Simulation summary

1. trigonal InHgNaBr6 (P312): PET-OMat-S+D3(BJ) (machine-learned potential) volume per atom 30.4 A^3/atom
2. trigonal GaSrP (P3m1): PET-OMAD-S (machine-learned potential) compression modulus 46 GPa
3. orthorhombic AlBP2 (Pmn2_1): r2SCAN+D3(BJ)+SOC formation energy per atom -0.36 eV atom⁻¹
4. orthorhombic GaInFeMn (Pmmm): DFT (PBEsol) isotropic Poisson ratio (VRH) 0.294, longitudinal sound velocity vl (polycrystalline) 4.934 km s⁻¹, aggregate shear-wave velocity VS 2.666 km s⁻¹, θD^el 365.1 K
5. orthorhombic FeW3 (Cmmm): DFT (r2SCAN) volume per atom 15.0 A^3/atom
6. orthorhombic VTiSi2 (Pmc2_1): DFT (r2SCAN) electrical resistivity at 300 K 49.9 uOhm cm
7. PbTi2SnO6 (Amm2): hybrid DFT (HSE06) (remark: doubtful: it includes the strain energy of another functional's geometry) formation energy per atom -2.41 eV atom⁻¹
8. MgCd3SeTe3 (P3m1), +0.75% uniaxial strain along [11-20]: DFT (r2SCAN) volume per atom 33.3 A^3/atom